Computed values

At the r2SCAN meta-GGA level, Cs$_{2}$KIrO$_{6}$ (space group Fm$\bar{3}$m) shows a computed least direct gap with spin-orbit coupling of 0.71 eV.
According to r2SCAN meta-GGA, Tl$_{3}$Sr$_{2}$BiO$_{8}$ (space group R3m) has a computed least direct gap with spin-orbit coupling of 1.77 eV.
At the r2SCAN meta-GGA level, MgBe$_{2}$TeO$_{6}$ (space group C2/c) shows a computed least direct gap with spin-orbit coupling of 3.61 eV.
At the r2SCAN+rVV10 level, RbAu2SbSe4 (space group I222) shows a computed least direct gap with spin-orbit coupling of 0.75 eV.
According to r2SCAN meta-GGA, RbAuC2 (space group P4/mmm) has a computed least direct gap with spin-orbit coupling of 1.96 eV.
At the r2SCAN meta-GGA level, TlHfTaO$_{6}$ (space group P4$_{2}$nm) shows a computed least direct gap with spin-orbit coupling of 2.30 eV.
At the r2SCAN+rVV10 level, Tl$_{3}$MgIn$_{3}$Br$_{8}$ (space group R$\bar{3}$m) shows a computed least direct gap with spin-orbit coupling of 1.87 eV.
According to r2SCAN meta-GGA, Ba2RhTaO6 (space group P63/mmc) has a computed least direct gap with spin-orbit coupling of 2.22 eV.
At the r2SCAN+rVV10 level, PtAl$_{2}$Br$_{4}$Cl$_{4}$ (space group C2/m) shows a computed least direct gap with spin-orbit coupling of 1.95 eV.
At the r2SCAN+rVV10 level, Ba$_{2}$SiTe$_{5}$ (space group Pnma) shows a computed least direct gap with spin-orbit coupling of 0.55 eV.
Experimentally, KSb (P21/c) has a band gap of 0.9 eV. According to r2SCAN+rVV10, KSb (space group P2$_{1}$/c) has a computed least direct gap with spin-orbit coupling of 0.93 eV.
According to r2SCAN+rVV10, CsY$_{5}$Te$_{8}$ (space group C2/m) has a computed least direct gap with spin-orbit coupling of 1.14 eV.